DFT results

NpN [Fm-3m], (001) surface, 19.2 Å film by DFT (PBEsol) => mean distance to the nearest neighbour 2.365 Å, distance between the film's outermost nuclei 16.69 Å, shortest distance between two atoms 2.298 Å
TiNbSi4 [F222], (110) surface, 8.3 Å film by DFT (PBEsol) => mean distance to the nearest neighbour 2.494 Å, distance between the film's outermost nuclei 7.481 Å, shortest distance between two atoms 2.436 Å
tetragonal TaNbMoMn(110) slab [P4mm], film thickness 8.8 Å by r2SCAN meta-GGA (remark: doubtful: the cells may be in different spin or electronic states, so their differences needn't come from the stated change) => mean distance to the nearest neighbour 2.592 Å, distance between the film's outermost nuclei 6.716 Å, shortest distance between two atoms 2.473 Å
tetragonal Fe2Al(110) slab [I4/mmm], film thickness 10.1 Å by r2SCAN meta-GGA => mean distance to the nearest neighbour 2.472 Å, distance between the film's outermost nuclei 8.753 Å, shortest distance between two atoms 2.424 Å
antifluorite dimagnesium carbide(111) slab, film thickness 9.4 Å by HSE06 hybrid DFT => mean distance to the nearest neighbour 2.342 Å, distance between the film's outermost nuclei 7.826 Å, shortest distance between two atoms 2.340 Å
AgInBi [F-43m], (110) surface, 12.0 Å film by r2SCAN meta-GGA => mean distance to the nearest neighbour 2.914 Å, distance between the film's outermost nuclei 9.974 Å, shortest distance between two atoms 2.806 Å
trigonal Mn2Ga2Sn(10-10) slab [P-3m1], film thickness 3.8 Å by r2SCAN meta-GGA => mean distance to the nearest neighbour 2.596 Å, distance between the film's outermost nuclei 2.821 Å, shortest distance between two atoms 2.561 Å
trigonal Pd4Cu3Al2(11-20) slab [P-3m1], film thickness 8.4 Å by r2SCAN meta-GGA => mean distance to the nearest neighbour 2.512 Å, distance between the film's outermost nuclei 6.438 Å, shortest distance between two atoms 2.425 Å
tetragonal WRu3(100) slab [I4/mmm], film thickness 9.5 Å by r2SCAN meta-GGA => mean distance to the nearest neighbour 2.619 Å, distance between the film's outermost nuclei 7.562 Å, shortest distance between two atoms 2.574 Å
ReCr2O6 [P42/mnm], (100) surface, 9.0 Å film by r2SCAN meta-GGA => mean distance to the nearest neighbour 1.873 Å, distance between the film's outermost nuclei 8.692 Å, shortest distance between two atoms 1.782 Å
monoclinic Pb4Cd2S3Se3(010) slab [C2/m], film thickness 12.4 Å by r2SCAN meta-GGA => mean distance to the nearest neighbour 2.714 Å, distance between the film's outermost nuclei 10.43 Å, shortest distance between two atoms 2.539 Å
orthorhombic InNiO3(001) slab [Pnma], film thickness 7.6 Å by r2SCAN meta-GGA => mean distance to the nearest neighbour 1.939 Å, distance between the film's outermost nuclei 6.759 Å, shortest distance between two atoms 1.856 Å
monoclinic Y2LuScO6(010) slab [P21/c], film thickness 10.9 Å by HSE06 hybrid DFT => mean distance to the nearest neighbour 2.126 Å, distance between the film's outermost nuclei 9.737 Å, shortest distance between two atoms 2.001 Å
tetragonal IrRhNi2(100) slab [I-4m2], film thickness 7.2 Å by r2SCAN meta-GGA => mean distance to the nearest neighbour 2.505 Å, distance between the film's outermost nuclei 5.340 Å, shortest distance between two atoms 2.469 Å
Pb4SnS2Se3 [Cm], (010) surface, 6.4 Å film by r2SCAN meta-GGA => mean distance to the nearest neighbour 2.685 Å, distance between the film's outermost nuclei 4.279 Å, shortest distance between two atoms 2.401 Å
MgLaYAl, (110) slab, approximately 8 Å thick, with Ce on the outermost La sites by DFT (PBEsol) => mean distance to the nearest neighbour 3.151 Å, height between the outermost atoms 5.679 Å, distance from a replaced site to the nearest atom of the rest of the film 3.115 Å
hexagonal Zr6PdTe2(10-10) slab [P-62m], film thickness 13.3 Å by r2SCAN meta-GGA => mean distance to the nearest neighbour 2.845 Å, distance between the film's outermost nuclei 11.55 Å, shortest distance between two atoms 2.634 Å
tetragonal ScZr2Zn5(100) slab [I4/mmm], film thickness 6.6 Å by r2SCAN meta-GGA => mean distance to the nearest neighbour 2.703 Å, distance between the film's outermost nuclei 4.788 Å, shortest distance between two atoms 2.596 Å
RuAl8, (100) film, about 13 Å thick ({110} on the underlying cubic axes), with Ti for the outermost Al by DFT (PBEsol) => mean distance to the nearest neighbour 2.664 Å, height between the outermost atoms 11.16 Å, distance from a replaced site to the nearest atom of the rest of the film 2.665 Å
rhombohedral CaBi2O4 [R-3m], two-dimensional crystal, 1-layer slab by rev-vdW-DF2 => mean distance to the nearest neighbour 2.165 Å, height between the outermost atoms 6.024 Å, lattice constant a 3.940 Å
orthorhombic CaPtAl(100) slab [Pnma], film thickness 3.5 Å by r2SCAN meta-GGA => mean distance to the nearest neighbour 2.586 Å, distance between the film's outermost nuclei 2.717 Å, shortest distance between two atoms 2.441 Å
tetragonal tetratantalum hafnium pentacarbide(110) slab [I4/m], film thickness 10.0 Å by r2SCAN meta-GGA => mean distance to the nearest neighbour 2.110 Å, distance between the film's outermost nuclei 9.106 Å, shortest distance between two atoms 1.988 Å
hexagonal SrCu3(11-20) slab [P63/mmc], film thickness 10.4 Å by r2SCAN meta-GGA => mean distance to the nearest neighbour 2.545 Å, distance between the film's outermost nuclei 8.723 Å, shortest distance between two atoms 2.384 Å
orthorhombic Cs2RbI3(100) slab [Immm], film thickness 5.3 Å by HSE06 hybrid DFT => mean distance to the nearest neighbour 3.612 Å, distance between the film's outermost nuclei 2.654 Å, shortest distance between two atoms 3.524 Å
trigonal CsCaSbBr6(11-20) slab [P312], film thickness 7.3 Å by HSE06 hybrid DFT => mean distance to the nearest neighbour 2.774 Å, distance between the film's outermost nuclei 6.579 Å, shortest distance between two atoms 2.578 Å
monoclinic MgZn2(001) slab [C2/c], film thickness 12.1 Å by r2SCAN meta-GGA => mean distance to the nearest neighbour 2.725 Å, distance between the film's outermost nuclei 9.973 Å, shortest distance between two atoms 2.699 Å
NbPd, (101) film, about 9 Å thick ({111} on the underlying cubic axes), with Mn for the outermost Nb by DFT (PBEsol) => mean distance to the nearest neighbour 2.687 Å, height between the outermost atoms 6.726 Å, distance from a replaced site to the nearest atom of the rest of the film 2.685 Å
orthorhombic CaZn2GaAl(100) slab [Imm2], film thickness 6.1 Å by r2SCAN meta-GGA => mean distance to the nearest neighbour 2.626 Å, distance between the film's outermost nuclei 4.351 Å, shortest distance between two atoms 2.430 Å
tetragonal CaAuBi2(101) slab [P4/nmm], film thickness 12.6 Å by r2SCAN meta-GGA => mean distance to the nearest neighbour 2.973 Å, distance between the film's outermost nuclei 12.58 Å, shortest distance between two atoms 2.798 Å
monoclinic Ba2HgAsSb(010) slab [P21/m], film thickness 9.4 Å by r2SCAN meta-GGA => mean distance to the nearest neighbour 2.817 Å, distance between the film's outermost nuclei 7.564 Å, shortest distance between two atoms 2.447 Å
BaPd2P4 [I4/mmm], (100) surface, 13.6 Å film by r2SCAN meta-GGA => mean distance to the nearest neighbour 2.387 Å, distance between the film's outermost nuclei 13.41 Å, shortest distance between two atoms 2.173 Å
orthorhombic ScSbTe(010) slab [Pnma], film thickness 4.0 Å by r2SCAN meta-GGA => mean distance to the nearest neighbour 2.851 Å, distance between the film's outermost nuclei 2.813 Å, shortest distance between two atoms 2.839 Å